First-principles data

Crystal & Space group & Case & Functional & Remark & Result \\
\hline
amorphous InGaZnO4 (cooled at 270 K/ps) & - & In atom (bonded to 5 O; 3.97 Å from the defect) at an O vacancy (charge 0; the missing O was bonded to 1 In, 1 Ga and 2 Zn; nearest metals Ga at 1.7 Å, In at 1.8 Å, Zn at 2.5 Å, Zn at 2.6 Å and Ga at 3.4 Å) & HSE06 on r2SCAN geometries & such values missed their lab check, which had only other elements; a learned potential made the glass & QCC C_Q for In-115 202 MHz \\
bare Cu(111) & - & band of the umbrella of CH3 bonded to C (one mode per cell) at the reacting site after the step EtSH → SEt* + H* (EtSH dissociates at a bond to H), 0.9 nm² cell & r2SCAN+rVV10 & such values missed their lab check in r2SCAN+rVV10; the product may have lower forms & harmonic vibrational frequency 1386 1/cm \\
Al & Fm-3m & in shear on (110) along [1-10], other stresses relaxed & r2SCAN & - & E_strain at shear strain γ = 1.4% 0.4 meV atom⁻¹; E_strain at shear strain γ = 3.5% 2.3 meV atom⁻¹; E_strain at shear strain γ = 7% 9.3 meV atom⁻¹; E_strain at shear strain γ = 10.5% 20.7 meV atom⁻¹; E_strain at shear strain γ = 14% 35.9 meV atom⁻¹; E_strain at shear strain γ = 17.5% 54.7 meV atom⁻¹ \\
GaSe monolayer, free-standing, with one top-side Se point vacancy and one Pt atom & - & - & rev-vdW-DF2 on r2SCAN+rVV10 geometries & the same calculation in r2SCAN+rVV10 missed its lab check; the path crosses beside the opening & ETS − E_free atom for penetration through the sheet -3.71 eV \\
superlattice of alternating (111) layers of perovskite SrTiO3 and LaAlO3 & - & 1 and 1 cation planes in turn, stress-free, space group I-4, pseudocubic axes a ≤ b ≤ c & LDA & the same calculation in r2SCAN+rVV10 missed its lab check; omits the quantum motion that keeps real SrTiO3 non-polar & soft-mode frequency along the a axis 38 1/cm; b-axis soft-mode frequency 38 1/cm; soft-mode frequency ωs in the c direction 150 1/cm; soft-mode fraction of the ionic dielectric constant along a 0.31; soft-mode fraction of the ionic dielectric tensor component ε_ion,bb 0.31; fraction of the c-axis ionic permittivity due to the soft mode 0.17 \\
tetragonal rutile O2Sn & - & Mg_Sn defect, charge +1, spin 3/2, about Cs symmetry, nucleus: Sn with 6 O at 2.00 to 2.18 Å, 2.18 Å from the atom with the most spin, mean of 2 alike & HSE06 & a lower, rearranged state exists; the ground state is unsure; the isotropic part lacks core polarization & a_iso(¹¹⁹Sn) 39.9 MHz; axial hyperfine parameter b(¹¹⁹Sn) in A∥ = a + 2b 2.01 MHz \\
RuAl (110) surface, bare before adsorption, with 8.0 × 10¹⁴ I atoms/cm² adsorbed & - & 1.00 nm² cell & r2SCAN+rVV10 & r2SCAN+rVV10's magnetism here may be an artefact & avg. Bader partial charge prior to modification, surface Ru binding 2 added I -1.83 e; ⟨q_Bader⟩ after modification, surface Ru coordinated by 2 added I -1.44 e; average backbond length to Al before the modification for surface Ru bound to 2 of the added I (intact backbonds only) 2.577 Å; avg. Ru-Al back bond length, modified surface, intact bonds, surface Ru with 2 added I 2.624 Å \\
CH2NCH2* on Ir(111) & - & - & RPBE//rev-vdW-DF2 & the same calculation in rev-vdW-DF2 missed its lab check & formation energy taking CH4(g), NH3(g) and H2(g) as reference states 3.16 eV \\
AlRh & Pm-3m & self-supporting film (orientation (110), thickness 2.32 nm), 11 atomic layers, 300 K, current along [001] & PBEsol + non-self-consistent spin-orbit coupling on rescaled r2SCAN geometries & not checked against measurements & G_ball/W (ΔEF = -0.2 eV) 14.2 G₀/nm; G_ball/W (ΔEF = -0.1 eV) 15.1 G₀/nm; G_ball/W (ΔEF = +0.1 eV) 15.8 G₀/nm; G_ball/W (ΔEF = +0.2 eV) 16.3 G₀/nm \\
AlN (wurtzite), Si content 6.25% of cation sites, compensating cation vacancies 2.08% of cation sites & - & (0001) film at +1% biaxial strain, one quasi-random Al44Si3N48 cell & PBEsol & not checked against measurements & ε⊥^S (static, E ⊥ c) 8.61; static dielectric constant along c at fixed strain 10.23 \\
MoO2Cl* → MoOCl* + O* on Mo(110) precovered with 8.0 O/nm² & - & 1.12 nm² cell & harmonic transition-state theory on rev-vdW-DF2 & this method missed its lab check on clean surfaces' barriers; the layer rearranges into a higher form than its reference, and a lower one may exist; the barrier may be too high, as the path starts above the reactants' lowest state; the saddle has no imaginary mode on a rigid slab & log10 k_fwd (s⁻¹) at 200 °C 6.2; log10 k_fwd (s⁻¹) at 300 °C 7.3; log10 k_fwd (s⁻¹) at 400 °C 8.1 \\
shorted KNbO3-based FeCAP (P4mm phase, (001) orientation) with Pt(001) electrodes & - & 17 cation planes thick, ending in NbO2, fcc Pt strained to fit the film, abrupt single-domain model & spin-polarized r2SCAN+rVV10 on geometries relaxed without spin & the same calculation in r2SCAN+rVV10 missed its lab check; sensitive to the k-mesh; carriers spilled into the film in r2SCAN+rVV10, so barriers and fields reflect a pinned band edge, not the interface; includes any change in the interface's bonding & switching-induced shift of the electron injection barrier (P away from minus toward the electrode) 0.54 eV \\
Pt8Ti & I4/mmm & - & RPBE & not checked against measurements & (ħω_p,a)² 30.1 eV²; squared Drude plasma frequency (ħω_p)² along c 34.6 eV² \\
gas-phase insertion reaction of SiF2 with AlF3 giving Al(SiF3)F2 & - & - & ωB97X-D3(BJ) & - & Al···F separation in the product after cleavage of this bond 3.35 Å; Mayer bond order (MBO) of the cleaved Al–F bond in the product 0.02; product Al-Si bond length (bond formed by the reaction) 2.42 Å; Mayer bond order of the new Al-Si bond in the product 0.92; product Si-F bond length (bond formed by the reaction) 1.59 Å; Mayer bond order of the new Si-F bond in the product 1.15 \\
O vacancy with extra NH, near the a-HfO2/a-In2O3 interface & - & 6.5 Å into the amorphous In2O3 from interface 1 & r2SCAN & one site in one model; the passivant doesn't stay bonded at the defect; this method missed its lab check & N–H bond length in charge state +2 1.028 Å; harmonic N-H stretch wavenumber, charge state +2 3297 1/cm; anharmonic N-H stretch wavenumber, charge state +2 3121 1/cm; harmonic N–D stretching frequency, charge state +2 2409 1/cm; N-D local vibrational mode (LVM) frequency with anharmonic correction, charge state +2 2315 1/cm \\
m-HfO2(010) with TiN(001) top and bottom electrodes & - & O atom (bonded to 3 Hf at 2.06 to 2.16 Å; 4.4 Å into the monoclinic HfO2(010) from the electrode's outer plane) in a stack & PBEsol ΔSCF on r2SCAN geometries & atoms' shifts narrowly missed their lab check; one small model of the interface; the stack has a lower, rebuilt form; the oxide's binding energies are probably too high & binding energy of the oxygen 1s core level from the Fermi energy, calibrated using one experimental line 531.42 eV \\
the reaction Al(N(CH3)2)(CH3)* → Al(CH3)* + N(CH3)2* on Al-terminated Al3Ta(110) & - & - & harmonic transition-state theory on optB88-vdW//rev-vdW-DF2 & the same calculation in rev-vdW-DF2 missed its lab check on barriers & log10 k_fwd (s⁻¹) at 200 °C 3.2; log10 k_fwd (s⁻¹) at 300 °C 5.0; log10 k_fwd (s⁻¹) at 400 °C 6.2; log10 kb (s⁻¹ per site, unit coverages) at 300 °C 9.2 \\
quartz (O2Si) & P3221 & P_Si-F_O complex, charge +1, spin 1/2, about C1 symmetry, nucleus: Si with 4 O at 1.59 to 1.68 Å, 2.97 Å from the atom with the most spin, mean of 2 alike & r2SCAN on HSE06 geometries & this charge is never the stable one; the isotropic part lacks core polarization & isotropic hyperfine interaction with the ²⁹Si nucleus 3.19 MHz; ²⁹Si dipolar hyperfine coupling T (A∥ = a_iso + 2T) 0.33 MHz \\
hydroxylated In2O3 (bixbyite) (111), 3.4 bridging OH/nm^2 & - & reaction O-H* + ZnMe2 → O-ZnMe* + CH4 (first ligand exchange), 1.78 nm² cell & transition-state theory on RPBE//r2SCAN+rVV10 & r2SCAN+rVV10 missed its lab check on barriers & log10 r (r in s⁻¹ per free site), from the gas phase at 1 Torr and 100 °C -10.1; log10 r (r in s⁻¹ per free site), from the gas phase at 1 Torr and 200 °C -7.6; log10 r (r in s⁻¹ per free site), from the gas phase at 1 Torr and 300 °C -5.9; log10 r (r in s⁻¹ per free site), from the gas phase at 1 Torr and 400 °C -4.7 \\
adsorbed H2O on clean IrO2(110) & - & coverage 0.83 per nm², intact & RPBE & the thin slab distorts & shortest O(adsorbate)-Ir(surface) bond length 2.15 Å \\
zinc-blende AlAs & F-43m & Si_As defect, charge -1 & r2SCAN & - & on-site IFC of Si (isotropic) 12.5 eV/Å² \\
aqueous cleavage of the Si-H bond of Si(SiH3)(CH3)(OH)-H (a cluster model of silicon with carbon) by HF & - & 3 further explicit waters, etchant at 1 mol/L, associative path & DLPNO-CCSD(T)/CBS//B3LYP-D4 plus ωB97M-V/SMD solvation & this method missed its lab check & ΔG‡(25 °C, largest rise from reactants or any earlier minimum) 84.1 kJ/mol; log₁₀(k_TST/s⁻¹) per bond (25 °C, [etchant] = 1 M) -1.9 \\
monoclinic HfO2(001) between TaN(001) electrodes & - & O atom (bonded to 2 Hf at 1.93 to 2.15 Å and 1 Ta at 2.11 Å; 2.0 Å into the monoclinic HfO2(001) from the electrode's outer plane) in a stack & PBEsol ΔSCF on r2SCAN geometries & atoms' shifts narrowly missed their lab check; one small model of the interface; the stack has a lower, rebuilt form; the shift's zero is unsure by a few tenths of an eV & O 1s core-electron binding energy shift (ΔCEBE), zeroed at the mean 3 to 5.5 Å from the metal in the monoclinic HfO2(001) layer -0.26 eV; initial-state O 1s CLS vs. the mean line in m-HfO2(001) 3–5.5 Å from the metal -0.20 eV; ΔBE_final-state(O 1s) (reference: mean line in m-HfO2(001), 3–5.5 Å from the metal) -0.06 eV \\
bare W(110) against amorphous Si3N4 having 4.3 NH2 and 4.3 NH sites per nm² & - & initial uptake of MoCl5 after the inhibitor p-toluidine (100 Pa; a full layer wherever it stays), precursor at 10 Pa & transition-state theory on optB88-vdW//r2SCAN+rVV10 (no better than guessing on published processes) & r2SCAN+rVV10 missed its lab check on sticking probabilities; first steps on ideal surfaces, not a film's selectivity; one patch of a glass that a learned potential made; the slab has a lower form; this approach missed its lab check on selectivity; uptake on Si3N4 may be too high; uptake on W(110) may be too high & log10 of the relative uptake rate on W(110) versus Si3N4 at 250 °C 0.0; log10 of the relative uptake rate on W(110) versus Si3N4 at 400 °C 0.0 \\